DFT results

r2SCAN+rVV10 predicts that SrZrCl6 (R-3) has an average electron effective mass of 4.90 m₀.

r2SCAN gives CsTl2NbF8 (P2/m) an average electron effective mass of 26.00 m₀.

r2SCAN+rVV10 predicts that Cs2PbThS4 (P2/m) has an average electron effective mass of 0.71 m₀.

r2SCAN+U gives Sr2NiRhO6 (I4/m) an average electron effective mass of 5.30 m₀.

r2SCAN predicts that Pb₂LuAl₃O₈ (Pn3̄m, no. 224) has an average electron effective mass of 0.74 m₀.

r2SCAN+rVV10 gives BaCaHgP2 (Cmc21) an average electron effective mass of 0.25 m₀.

r2SCAN+rVV10 predicts that CrGeS₃ (R3̄, no. 148) has an average electron effective mass of 1.80 m₀.

r2SCAN predicts that KPaV2O8 (P-3m1) has an average electron effective mass of 2.10 m₀.

r2SCAN gives RbKH₂Cl₄ (I422, no. 97) an average electron effective mass of 0.44 m₀.

r2SCAN gives Rb₂MoAs₂O₉ (P1̄, no. 2) an average electron effective mass of 4.50 m₀.

r2SCAN gives filled skutterudite ThRu₄P₁₂ an average electron effective mass of 1.10 m₀.

r2SCAN+rVV10 gives HgGe2Br4 (Cm) an average electron effective mass of 0.63 m₀.

r2SCAN gives thulium(III) sulfide (Tm₂S₃) (P2₁/m, no. 11) an average electron effective mass of 0.71 m₀.

r2SCAN+rVV10 gives Rb₃Dy₃US₈ (R3̄m, no. 166) an average electron effective mass of 4.70 m₀.

r2SCAN+rVV10 gives CaCl₂·H₂O (Pnma, no. 62) an average electron effective mass of 0.89 m₀.

r2SCAN predicts that CaCuN (P4₂/mmc, no. 131) has an average electron effective mass of 0.29 m₀.